Simulation summary

Formula	System	Functional	Remark	Distance from La to its nearest atom [Å]
interstitial La atom in organosilicate glass (SiCOH) with one methyl per three Si atoms	total cell charge +1, mean over cells of the lowest-energy site	r2SCAN	this method missed its lab check; the glass is a bond-switching model	2.12
extra La atom in organosilicate glass (SiCOH) with CH$_{2}$ as a quarter of its bridges	total cell charge +3, mean over cells of the lowest-energy site	r2SCAN	this method missed its lab check; the glass is a bond-switching model	2.45
additional La atom dissolved in a-SiC:H (42% H)	total cell charge +2, mean over cells of the lowest-energy site	r2SCAN	this method missed its lab check; the glass is a bond-switching model; charge or spin leaves the guest in some cells	2.25